Simulation summary

Fe (elemental iron) in No. 225 by WC (remark: doubtful) -> DOS within ~0.2 eV of E<sub>F</sub> 1.652 states/eV per atom, average v<sub>F</sub> 3.682 10⁵ m/s, Hill shear modulus 188.7 GPa, VRH-averaged elastic modulus E 471.3 GPa, elastic stiffness c11 465.3 GPa, elastic stiffness c12 236.5 GPa [measured: Fe (Im-3m): shear modulus 82 GPa (polycrystal, electrolytic), Young's modulus 211 GPa (electrolytic iron)]
hexagonal argentous oxide in No. 164, (0001) biaxial strain, ε = +1.5% by PBEsol -> DOS within ~0.2 eV of E<sub>F</sub> 0.606 states/eV per atom, average v<sub>F</sub> 3.992 10⁵ m/s, total energy per atom referenced to zero strain 1.320 meV per atom, mean in-plane stress σ<sub>∥</sub> (positive = tensile) 1.171 GPa
Mo2N in I41/amd, +2.4% biaxial strain in the (001) plane by r²SCAN -> DOS within ~0.2 eV of E<sub>F</sub> 0.639 states/eV per atom, total energy per atom referenced to zero strain 20.11 meV per atom, mean in-plane stress σ<sub>∥</sub> (positive = tensile) 10.99 GPa
PdPtZn2 in P4/mmm, on the lattice of PdNiZn2 by PBE -> DOS within ~0.2 eV of E<sub>F</sub> 0.324 states/eV per atom, average v<sub>F</sub> 7.515 10⁵ m/s